{"formula": "monoclinic Zn5S3Te2", "sg": "C2", "case": "(100) face, 8.9 Å thin film", "xc": "PBE", "ionization energy [eV]": 5.18}
{"formula": "trigonal In2NP", "sg": "P3m1", "case": "(11-20) face, 7.8 Å thin film", "xc": "HSE06", "ionization energy [eV]": 5.65}
{"formula": "orthorhombic GeSiO4", "sg": "Cmmm", "xc": "r2SCAN", "bulk modulus [GPa]": 283}
{"formula": "hexagonal ZnAg3", "sg": "P6_3/mmc", "xc": "MACE-MPA-0 (machine-learned potential)", "volume [Å³/atom]": 17.1}
{"formula": "monoclinic Ge7Si9", "sg": "Pm", "case": "Al_Si center (site 5 of 9), sublattice concentration 1/18", "xc": "PBEsol", "lattice constant a [Å]": 7.872, "lattice constant b [Å]": 3.915, "lattice constant c [Å]": 11.81, "mean distance from the doped site to its 4 nearest neighbours [Å]": 2.448, "change in volume per atom [%]": 0.757}
{"formula": "platinum ditelluride (PtTe2)", "case": "thin (10-10)-oriented layer, thickness of about 14 Å, with substitution of the outermost Te by S", "xc": "optB88-vdW", "work function [eV]": 5.70}
{"formula": "Ge3Si3N8", "sg": "P-6", "case": "Ga substituting for Ge, 1 in 6", "xc": "PBEsol", "lattice constant a [Å]": 7.858, "lattice constant c [Å]": 2.996, "mean distance from the doped site to its 4 nearest neighbours [Å]": 1.882, "change in volume per atom [%]": 0.886}
{"formula": "orthorhombic SnSiO4", "sg": "Cmmm", "case": "(010) face, 6.5 Å thin film", "xc": "PBE", "surface energy [J/m2]": 0.87}
{"formula": "PtPd", "sg": "I41/amd", "case": "(110) surface, 7.0 Å film", "xc": "PBE", "work function [eV]": 4.90}
{"formula": "rutile GeO2", "sg": "P42/mnm", "case": "(001) surface, 4.3 Å film", "xc": "PBE", "remark": "doubtful: it includes the strain energy of another functional's geometry", "surface energy [J/m2]": 1.99}
{"formula": "orthorhombic Y3Sc5N8", "sg": "Cmm2", "case": "C_N center (site 4 of 4), doped with 12.5% carbon", "xc": "LDA", "lattice constant a [Å]": 6.495, "lattice constant b [Å]": 9.258, "lattice constant c [Å]": 6.526, "mean distance from the doped site to its 6 nearest neighbours [Å]": 2.341, "change in volume per atom [%]": 1.407}
{"formula": "rhombohedral GaAl2InO6", "sg": "R3", "case": "Ga_In^{0} center, calculated in a cell of 40 atoms", "xc": "r2SCAN", "computed widest gap near the Fermi level [eV]": 3.977, "computed gap between filled and empty levels [eV]": 3.977}
{"formula": "monoclinic Bi4S4I3Cl", "sg": "Pm", "xc": "PBEsol+D3(BJ)", "remark": "doubtful: it includes the strain energy of another functional's geometry", "energy of mixing from BiSCl and BiSI in the Pnma structure [meV/atom]": 7.860}
{"formula": "scheelite-type NaO4I", "case": "(001) face, 5.7 Å thin film", "xc": "HSEsol", "computed band gap [eV]": 4.36}
{"formula": "monoclinic HfPtSe3Te", "sg": "Pm", "xc": "r2SCAN+D3(BJ)", "mean spacing of the layers [Å]": 6.141}
{"formula": "wurtzite CdS", "sg": "P63mc", "case": "(10-10) surface, 7.1 Å film", "measured": "bulk CdS (P63mc): band gap = 2.4 eV (bulk)", "xc": "HSE06@PBE", "computed band gap [eV]": 2.52}
{"formula": "Hf3ZrS8", "sg": "P1", "xc": "PBEsol", "remark": "doubtful", "static dielectric constant": 23.8}
{"formula": "gallium mononitride (GaN)", "case": "(10-10) face, 11.2 Å thin film", "measured": "bulk GaN (wurtzite, P63mc): band gap = 3.39 eV (298 K)", "xc": "PBEsol", "computed smallest direct gap [eV]": 1.470}
{"formula": "trigonal Ga2AlP3", "sg": "P3m1", "case": "(11-20) face, 7.8 Å thin film", "xc": "LDA", "remark": "doubtful: it includes the strain energy of another functional's geometry", "surface energy [J/m2]": 1.01}
{"formula": "monoclinic WMoS4", "sg": "Cm", "case": "ultrathin sheet, 1 ML", "xc": "PBE+D3(BJ)", "hole mass (harmonic mean over directions) [m_e]": 0.501}
{"formula": "trigonal InGaNAs", "sg": "P3m1", "xc": "PBE", "density of states within about 0.2 eV of the Fermi level [states/eV per atom]": 0.113}
{"formula": "rhombohedral dibismuth tritelluride (Bi2Te3)", "sg": "R-3m", "case": "Pb_Bi center, doped with 25% lead", "xc": "PBE+D3(BJ)", "lattice constant a [Å]": 4.357, "mean distance from the doped site to its 6 nearest neighbours [Å]": 3.190, "change in volume per atom [%]": -1.138}
{"formula": "rhombohedral ScZnInO4", "sg": "R3m", "case": "Va_In^{0} center, calculated in a cell of 28 atoms", "xc": "r2SCAN", "net spin moment of the cell [μB]": 3.001, "largest spin moment on one atom [μB]": 0.535}
{"formula": "hexagonal CoCu", "sg": "P-6m2", "case": "(11-20) face, 4.9 Å thin film", "xc": "PBEsol", "net magnetic moment [μB/atom]": 0.85}
{"formula": "orthorhombic TaRe", "sg": "Cmmm", "xc": "LDA", "density of states within about 0.2 eV of the Fermi level [states/eV per atom]": 0.529, "mean Fermi velocity [10⁵ m/s]": 7.036}
{"formula": "triclinic lead(II) oxalate (PbC2O4)", "sg": "P-1", "case": "ultrathin sheet, 1 ML", "xc": "LDA", "electron affinity [eV]": 3.13}
{"formula": "niobium(IV) carbide (NbC)", "case": "thin (001)-oriented layer, thickness t ≈ 9 Å", "xc": "PBE", "lattice constant a [Å]": 3.170, "mean distance to the nearest neighbour [Å]": 2.141, "height between the outermost atoms [Å]": 6.778}
{"formula": "monoclinic Li6ZnGa2", "sg": "C2/m", "xc": "PET-OMat-S (machine-learned potential)", "formation energy [eV/atom]": -0.19}
{"formula": "cubic Mg2CoO4", "sg": "Fd-3m", "xc": "mBJ", "largest spin moment on one atom [μB]": 3.215}
{"formula": "PbSb2O6-type calcium metaantimonate", "sg": "P-31m", "measured": "a = 5.22, c = 5.01 Å", "xc": "r2SCAN", "lattice constant a [Å]": 5.259, "lattice constant c [Å]": 5.040, "density [g/cm³]": 5.222, "mean distance to the nearest neighbour [Å]": 2.040, "mean distance from Sb to its 6 nearest neighbours [Å]": 1.994}
{"formula": "rhombohedral Zr2N2ClBr", "sg": "R3m", "xc": "PBE+D3(BJ)", "bulk modulus [GPa]": 53}
{"formula": "rhombohedral GeBi2Te4", "sg": "R-3m", "case": "ultrathin sheet, 1 ML", "measured": "bulk GeBi2Te4 (R-3m): optical gap = 0.23 eV (298 K)", "xc": "SCAN", "computed smallest direct gap [eV]": 1.114}